{"formula": "tetragonal Ti5AlSb2 (101) surface", "sg": "I4/mcm", "case": "9.2 Å thick", "xc": "hybrid DFT (HSE06)", "theoretical band gap Eg [eV]": 0.0}
{"formula": "monoclinic Sc2CrF8", "sg": "C2/m", "xc": "r2SCAN+rVV10", "theoretical band gap Eg [eV]": 1.2}
{"formula": "rhombohedral ordered AlP0.4Sb0.6 (11-20) surface", "sg": "R3m", "case": "4.2 Å thick", "xc": "HSE03", "theoretical band gap Eg [eV]": 2.3}
{"formula": "tetragonal ZrCuSiAs", "sg": "P4/nmm", "xc": "hybrid DFT (HSE06)", "theoretical band gap Eg [eV]": 0.0}
{"formula": "Hg2Zn3Se2Te3", "sg": "R3m", "case": "(11-20) surface, 4.3 Å film", "xc": "DFT (LDA)", "theoretical band gap Eg [eV]": 1.8}
{"formula": "CuIrS2", "case": "thin film exposing the (11-20) face, approximately 14 Å thick, indexed in the ordered unit cell, with Ti on the outermost Ir sites", "xc": "hybrid DFT (HSE06)", "theoretical band gap Eg [eV]": 0.0}
{"formula": "monoclinic Ru4CoIr7", "sg": "C2", "xc": "hybrid DFT (HSE06)", "theoretical band gap Eg [eV]": 0.0}
{"formula": "KVCl6", "sg": "F-43m", "case": "(110) surface, 10.2 Å film", "xc": "HISS", "theoretical band gap Eg [eV]": 2.5}